Simulation summary

crystal & case & theory & remark & thermodynamically stable charge state for E$_{F}$ at the In$_{0.5}$Ga$_{0.5}$As valence band maximum [e] & stable charge state at the CBM of In$_{0.5}$Ga$_{0.5}$As [e] \\
\hline
arsenic on the gallium site near the Al$_{2}$O$_{3}$/arsenic-terminated In$_{0.5}$Ga$_{0.5}$As(001) interface & In$_{0.5}$Ga$_{0.5}$As side of interface 2, 5.4 Å in, lower (001) face of In$_{0.5}$Ga$_{0.5}$As with As termination against Al$_{2}$O$_{3}$, 4 As first neighbours & HISS & one site in one model; shallow levels aren't counted & 2 & 0.00 \\